Crystal	System	Theory	Remark	Result
bare wurtzite ZnO(10-10)	ordered monolayer of the amine C10H6F17N (R-NH2 → RNH2*, R = 1H,1H,2H,2H-perfluorodecyl), 1.99 molecules per nm², 1 per cell	r2SCAN+rVV10 on rev-vdW-DF2 geometries	this kind of calculation missed its lab check; such changes were mostly too negative	change in work function on coating (the step in the vacuum level, with no band bending) -1.14 eV
hexagonal La<sub>2</sub>O<sub>3</sub>, clean (0001) surface	ordered monolayer of the thiol C8H18S (R-SH → RS* + H*, R = octyl, H* on a surface anion), coverage 2.99 molecules nm⁻², 2 per surface cell	BEEF-vdW on rev-vdW-DF2 geometries	this kind of calculation missed its lab check; such changes were mostly too negative; includes a rearrangement of the surface	change in work function on coating (the step in the vacuum level, with no band bending) -0.31 eV
Cu(100) (clean surface)	ordered monolayer of the alcohol C4H10O (R-OH → RO* + ½ H2, R = butyl), coverage 4.51 molecules nm⁻², 2 per surface cell	r2SCAN+rVV10 on rev-vdW-DF2 geometries	this kind of calculation missed its lab check; such changes were mostly too negative	change in work function on coating -1.17 eV
bare Ir(111)	ordered monolayer of the thiol C12H10S (R-SH → RS* + ½ H2, R = biphenyl-4-yl), 5.24 molecules per nm², 2 per cell	optB88-vdW on rev-vdW-DF2 geometries	this kind of calculation missed its lab check; such changes were mostly too negative; noisy by about 0.05 eV	change in work function on coating -2.71 eV
bare rutile GeO2(110)	ordered monolayer of the sulfonic acid C12H26O3S (R-SO3H → RSO3* + H*, R = dodecyl, H* on a surface anion), 4.2 molecules per nm², 3 per cell	r2SCAN+rVV10 on rev-vdW-DF2 geometries	this kind of calculation missed its lab check; sensitive to the slab's thickness; such changes were mostly too negative; not every molecule is bonded to the surface	change in work function on coating (the step in the vacuum level, with no band bending) -1.20 eV
adsorbate-free RuAl(110)	ordered monolayer of the carboxylic acid C3H6O2 (R-COOH → RCOO* + ½ H2, R = ethyl), coverage 3.19 molecules nm⁻², 2 per surface cell	r2SCAN+rVV10 on rev-vdW-DF2 geometries	this kind of calculation missed its lab check; r2SCAN+rVV10's magnetism here may be an artefact; such changes were mostly too negative	change in work function on coating -1.05 eV
bare Al(111)	ordered monolayer of the sulfonic acid C8H18O3S (R-SO3H → RSO3* + ½ H2, R = octyl), 3.63 molecules per nm², 1 per cell	optB88-vdW on rev-vdW-DF2 geometries	this kind of calculation missed its lab check; such changes were mostly too negative; noisy by about 0.05 eV; a thicker slab binds a little more weakly	change in work function on coating -0.80 eV
Mo(110) (clean surface)	ordered monolayer of the thiol C11H25NS (R-SH → RS* + ½ H2, R = 11-aminoundecyl), coverage 3.58 molecules nm⁻², 1 per surface cell	BEEF-vdW on rev-vdW-DF2 geometries	this kind of calculation missed its lab check; such changes were mostly too negative	change in work function on coating -2.22 eV